Simulation summary

Formula; Space group; Case; Method; Remark; Result; measured
ordered Cs0.5Rb0.5H; P4/mmm; -; GGA-PBE; -; "elastic constant C13 4.15 GPa; elastic constant C33 21.98 GPa; elastic constant C44 6.56 GPa; Poisson's ratio (Hill average) 0.203; longitudinal speed of sound in a polycrystal 2.594 km/s; transverse speed of sound in a polycrystal 1.584 km/s"; -
SbBN2; P-6m2; -; vdW-DF-cx; -; formation energy 1.27 eV/atom; -
Cd5ZnSSe5; Cm; +2.4% uniaxial strain along [010], other dimensions held; GGA-PBE; -; "hole mass (harmonic mean over directions) 0.212 m_e; energy relative to the unstrained cell 3.097 meV/atom; uniaxial stress, positive in tension 1.696 GPa"; -
Ag2CuSn; Pmm2; -1.6% (001) biaxial strain; GGA-PBEsol; -; calculated band gap 0.00 eV; -
ordered InTe0.5Se0.5; R3m; -; r2SCAN+rVV10; -; hole mass (harmonic mean over directions) 0.130 m_e; -
Na2AuCuO4; Amm2; -; PBEsol+U; doubtful: the gap is so narrow that the bands may be inverted; hole mass (harmonic mean over directions) 1.988 m_e; -
CaF2-type NiSi2; -; uniaxial [110] strain of -3%, laterally clamped; PET-MAD-S 1.6 (machine-learned potential); -; lowest optical phonon at the zone centre (negative if imaginary) 331.1 cm⁻¹; -
α-Fe2O3; R-3c; -; revPBE; -; net magnetic moment 0.00 μB/atom; saturation moment per atom 0.002 μB (α (hematite), in a saturating field, along perpendicular to [111], weak ferromagnetic moment of canted antiferromagnet)